Simulation summary

At the PBEsol at r2SCAN's lattice level, a complex of N on the O site and N on the O site in C-type Y₂O₃ (C1 geometry, q = +4) shows a d(N–N) at the defect of 1.140 angstrom.